First-principles data

Calculations on Ru segregant at the coincidence interface between Ir(111) and β-Si3N4(0001) (solute in place of Ir, 3.2 Å away from the interface plane, areal density one solute per 1.60 nm², 25:3 cell matching, rotation angle 30°, Si3N4 in-plane strains of 3.2% and 3.2%) with r²SCAN (remark: not checked against measurements; an idealized interface, with no sites tried inside the Si3N4) yield a segregation energy from a substitutional site in bulk Ir (negative if bound) of -0.06 eV.
Calculations on the reaction SiCl4* → SiCl3* + Cl* on Si-terminated C54-TiSi2(111) precovered with 3.3 (Cp) per nm² (surface cell area 1.82 nm²) with harmonic transition-state theory on optB88-vdW//rev-vdW-DF2 (remark: the same calculation in rev-vdW-DF2 missed its lab check on clean surfaces' barriers; may be too fast, as any rise to the separated fragments isn't counted) yield a log10 of the forward rate constant in s⁻¹ (200 °C) of 2.6, a log10 of the forward rate constant in s⁻¹ (300 °C) of 4.5, a log10 of the forward rate constant in s⁻¹ (400 °C) of 5.9 and a log10 of the reaction probability per collision from the gas (300 °C, if the layer doesn't block it) of -6.8.